Simulation summary

Compound  Symmetry  Theory  Remark  C44 [GPa]  Maximum atom-resolved spin moment [μ_B]  ν$_{VRH}$  Longitudinal acoustic velocity (polycrystalline average) [km s⁻¹]  Transverse acoustic velocity v$_{T}$ in polycrystalline form [km s⁻¹]  Debye temperature Θ$_{D}$ from the average sound velocity [K]
ordered Mg$_{0.5}$Cd$_{0.5}$MnTe$_{2}$  #160  HSE06  not the ground state  11.77  4.695  0.345  3.512  1.708  176.8